Computed values

With r2SCAN, we obtain for monoclinic Ce3Co2Zn2 (#12) (at 9 GPa) a longest distance from Ce to its first shell of neighbours of 2.956 Å and a change in volume of -13.62 %.